DFT results

Formula	Space group	Functional	Formation energy [eV/atom]
SrMg₈Cd₂₃Se₃₂	P4̄2m	HSEsol	-0.93